Computed values

| formula | symmetry | system | theory | remark | result |
|---|---|---|---|---|---|
| a free-standing (001) film of 6 cation layers cut from antipolar orthorhombic (Pbca) HfO2 | - | indexed on a 10.0 × 5.2 × 5.0 Å cell, with 2 × (O replaced by NH) on each face per 52 Å² cell | one-shot HSE06 on r2SCAN+rVV10 orbitals and geometries | not checked against measurements | surface energy (mean of both faces, relative to the crystal and free NH3 and H2O at 0 K) 2.11 J/m²; energy relative to the bulk monoclinic (P21/c) phase and free NH3 and H2O at 0 K 627.9 meV per cation; energy of the crystal that it was cut from relative to the bulk monoclinic (P21/c) phase 56.9 meV per cation; energy change from the bare film (per O replaced by NH, taking up NH3 and giving off H2O, negative if favorable) 0.578 eV |
| a free-standing (011) film of 6 cation layers cut from monoclinic (P21/c) Hf0.5Zr0.5O2 | - | Hf and Zr in alternate planes, bare | HSE06 on r2SCAN+rVV10 geometries | not checked against measurements | surface energy (mean of both faces) 1.54 J/m²; energy relative to the bulk monoclinic (P21/c) phase 602.1 meV per cation; magnitude of the difference between its faces' vacuum levels 0.01 eV |
| a free-standing (10-10) film of 4 cation layers cut from hexagonal (P-3m1) La2O3 | - | indexed on a 3.9 × 3.9 × 6.1 Å cell, bare | PBEsol on r2SCAN+rVV10 geometries | not checked against measurements; it may have no barrier to the lower form; only metastable | surface energy (mean of both faces) 1.39 J/m²; energy relative to the bulk hexagonal (P-3m1) phase 515.9 meV per cation; magnitude of the difference between its faces' vacuum levels 0.03 eV |
| unsupported (001) thin film of I41/amd anatase TiO2 with a thickness of 6 metal-atom layers | - | 2×2 cell, with 1 × (O replaced by 2 F) on each face per 57 Å² cell | LDA on r2SCAN+rVV10 geometries | not checked against measurements | surface energy (mean of both faces, relative to the crystal and free HF and H2O at 0 K) 0.67 J/m²; energy change from the bare film (per O replaced by 2 F, taking up HF and giving off H2O, negative if favorable) -2.346 eV; magnitude of the difference between its faces' vacuum levels 0.00 eV |
| M-phase (P21/c) ZrO2 (010) film with 6 layers of metal ions and vacuum on both sides | - | 2×1 cell, bare | one-shot HSE06 on r2SCAN+rVV10 orbitals and geometries | not checked against measurements | surface energy (mean of both faces) 1.29 J/m²; energy relative to the bulk monoclinic (P21/c) phase 361.1 meV per cation |
| wurtzite GaN (0001) slab model (space group P63mc, 4 cation layers, no substrate) | - | 2×2 cell, with 3 × (F⁻ added on the positive face and H⁺ added on the negative face) per 35 Å² cell | r2SCAN on r2SCAN+rVV10 geometries | not checked against measurements | surface energy (mean of both faces, relative to the crystal and free HF at 0 K) 0.10 J/m²; energy relative to the bulk wurtzite (P63mc) phase and free HF at 0 K 28.2 meV per cation |
| a free-standing (01-12) film of 8 cation layers cut from α (corundum, R-3c) Al2O3 | - | indexed on a 4.8 × 4.8 × 13.0 Å cell, bare | PBEsol on r2SCAN+rVV10 geometries | not checked against measurements | surface energy (mean of both faces) 1.83 J/m²; energy relative to the bulk α (corundum, R-3c) phase 347.9 meV per cation; magnitude of the difference between its faces' vacuum levels 0.00 eV |
| ZrSi2 | Cmcm | (110) surface, outer planes as cut: Zr/Si/Si/Si at depths of 0.0/0.5/1.2/1.6 Å, axes: 3.7 × 14.8 × 3.7 Å | RPBE//rev-vdW-DF2 | not checked against measurements | surface energy 1.63 J/m² |
| nickel disilicide | Fm-3m, No. 225 | (221) surface, outer planes as cut: Ni/Si2/Ni/Si2 at depths of 0.0/0.5/0.9/1.4 Å | r2SCAN+rVV10//rev-vdW-DF2 | not checked against measurements | surface energy (at mid-range chemical potentials) 1.72 J/m² |
| a free-standing (0001) film of 8 cation layers cut from α (corundum, R-3c) Ga2O3 | - | indexed on a 5.0 × 5.0 × 13.4 Å cell, bare | r2SCAN+rVV10 | not checked against measurements | surface energy (mean of both faces) 1.50 J/m²; energy relative to the bulk β (C2/m) phase 251.6 meV per cation; energy of the crystal that it was cut from relative to the bulk β (C2/m) phase -1.3 meV per cation; magnitude of the difference between its faces' vacuum levels 0.00 eV |
| a free-standing (101) film of 5 cation layers cut from rutile (P42/mnm) SnO2 | - | bare | one-shot HSE06 on r2SCAN+rVV10 orbitals and geometries | not checked against measurements | surface energy (mean of both faces) 1.64 J/m²; energy relative to the bulk rutile (P42/mnm) phase 557.1 meV per cation |
| a free-standing (110) film of 6 cation layers cut from rock salt (Fm-3m) AlN | - | bare | PBEsol on r2SCAN+rVV10 geometries | not checked against measurements | surface energy (mean of both faces) 3.40 J/m²; energy relative to the bulk wurtzite (P63mc) phase 1020.6 meV per cation; energy of the crystal that it was cut from relative to the bulk wurtzite (P63mc) phase 207.2 meV per cation; magnitude of the difference between its faces' vacuum levels 0.00 eV |